orthorhombic Mo₉Ti₂Ta (space group No. 71); PET-OMat-S (machine-learned potential); formation energy -0.1 eV/atom